DFT results

When the (11-20) surface of MgZn4S3Te2 (R3m) (8.0 Å film) is calculated with HSE03, the ionization potential is 6.03 eV.
When a BaLa2Zn3(110) slab (P4/mmm) (8.0 Å slab) is calculated with optB88-vdW (remark: doubtful: it includes the strain energy of another functional's geometry), the surface energy is 0.98 J/m2.
When the (110) surface of MnFeAs (F-43m) (9.6 Å film) is calculated with PBEsol (remark: doubtful), the mean distance to the nearest neighbour is 2.285 Å, the distance between the film's outermost nuclei is 7.873 Å and the shortest distance between two atoms is 2.138 Å.
When HgAlBSnO6 (R3) is calculated with r2SCAN, the electron effective mass is 0.34 m_e.
When Au at the Co position in Ru6CoAg (P4/mmm) (1 out of 4) is calculated with SOGGA, the density of states within about 0.4 eV of the Fermi level is 1.362 states/eV per atom.
When P at the As position in SbAsTe3 (Pnma) (1 out of 8) is calculated with r2SCAN+D3(BJ), the lattice constant a is 10.20 Å, the lattice constant b is 4.123 Å, the lattice constant c is 14.87 Å, the mean distance from the doped site to its 6 nearest neighbours is 2.825 Å and the change in volume per atom is -0.617 %.
We ran r2SCAN+D3(BJ) on a sheet of Au2BrI (P42cm) (4 layers) and found that its hole mass (harmonic mean over directions) is 0.421 m_e.
We ran GW (G₀W₀@PBE) on the (10-10) surface of NaSrBi (P-62m) (14.4 Å film) and found that its calculated smallest direct gap is 0.726 eV.
When a Sr2CdAs2(100) slab (Cmc2_1) (4.4 Å slab) is calculated with LDA, the electron affinity is 2.42 eV.
We ran r2SCAN on WSi5C5N (P1) (closely spaced impurity pair) (remark: doubtful: the cell, or its vacuum, may be too small for this result) and found that its interaction energy of the pair (negative for attraction) is 0.004 eV.
We ran HSE06 on SrV2MoO8 (C2/m) and found that its calculated band gap is 0.78 eV.
We ran r2SCAN+D3(BJ) on Ba at the Ca position in Ca2Cu3O5 (Cmmm) (1 out of 8) and found that its density of states within about 0.4 eV of the Fermi level is 0.252 states/eV per atom.
We ran r2SCAN on W substituting for Cd in CdIn2O4 (I41/amd) (1 in 4) (remark: doubtful: the moment doesn't fit the electron count, so bands are partly filled on this k-mesh) and found that its net spin moment of the cell is 2.111 μB and its largest spin moment on one atom is 1.008 μB.
When a MoPd7(100) slab (I4/mmm) (7.8 Å slab) is calculated with MEAM (force field), the surface energy is 1.81 J/m2.
We ran HSEsol on TiV5 (C2/m) and found that its calculated band gap is 0.00 eV.
We ran r2SCAN+rVV10 on Nb7V (I4/mmm) and found that its density of states within about 0.4 eV of the Fermi level is 1.404 states/eV per atom.
When the (101) surface of SrZn2P2 (I4/mmm) (11.2 Å film) is calculated with PBEsol+U, the electron affinity is 3.84 eV.
We ran PET-OMAD-S (machine-learned potential) on Mg5Zn4Al4 (I4/m) and found that its elastic constant C44 is 26.78 GPa, its Poisson's ratio (Hill average) is 0.312, its longitudinal speed of sound in a polycrystal is 4.999 km/s, its transverse speed of sound in a polycrystal is 2.615 km/s and its elastic Debye temperature is 331.9 K.
We ran rVV10 on a nanosheet of Cu2CrS4 (P-42m) (number of layers: 1) and found that its formation energy is -0.39 eV/atom.
We ran r2SCAN on Pd substituting for Cu in Nb4CuSi (P4/mcc) (1 in 8) and found that its substitution energy is -0.27 eV.
We ran SevenNet-0 (machine-learned potential) on K2CuO2 (I4/mmm) and found that its lowest optical phonon at the zone centre (negative if imaginary) is 79.88 cm⁻¹.
When a La3Ni2Ge2(100) slab (Immm) (8.5 Å slab) is calculated with N12, the work function is 2.74 eV.
When a (001) film of Ba4InO (about 9 Å thick (on the ordered crystal's own axes), with Sr for the outermost Ba) is calculated with PBEsol, the mean distance to the nearest neighbour is 2.613 Å, the height between the outermost atoms is 6.618 Å and the distance from a replaced site to the nearest atom of the rest of the film is 2.334 Å.
We ran MACE-MPA-0 (machine-learned potential) on Ag3AuCd2O8 (P-1) and found that its volume is 13.1 Å³/atom.
We ran vdW-DF3-opt2 on Ti5In2 (C2/m) and found that its density of states within about 0.4 eV of the Fermi level is 1.185 states/eV per atom.
We ran MACE-MPA-0 (machine-learned potential) on Ba2SiSe4 (P21/m) and found that its formation energy is -1.47 eV/atom.
We ran HSE06 on a neutral vacancy on the Co sublattice in NbCoP (P31m) (27-atom supercell, referenced to the pure elements) (remark: doubtful: it includes the strain energy of another functional's geometry) and found that its formation energy is 0.84 eV.
We ran HISS+SOC on a Ta3Al2(100) slab (P4/mbm) (6.9 Å slab) (remark: doubtful: it includes the strain energy of another functional's geometry) and found that its surface energy is 3.16 J/m2.
We ran r2SCAN+D4+SOC on a neutral H interstitial in La8As3PSe4 (R-3m) (32-atom cell, from the pure elements) (remark: doubtful: it includes the strain energy of another functional's geometry) and found that its formation energy is -0.08 eV.
When a CsMgTlCl6(11-20) slab (P312) (9.9 Å slab) is calculated with HLE16, the electron affinity is 6.67 eV.
We ran HSE06 on Bi at the Si position in Ir3Si (I4/mcm) (x_Bi = 12.5%) (remark: doubtful: the average over energy may be far from the value at the Fermi level itself, and can even change the other way) and found that its density of states within about 0.4 eV of the Fermi level is 0.373 states/eV per atom.
We ran r2SCAN on a CuGa2Te4(101) slab (I-42m) (15.5 Å slab) and found that its density of states within about 0.2 eV of the Fermi level is 0.566 states/eV per atom.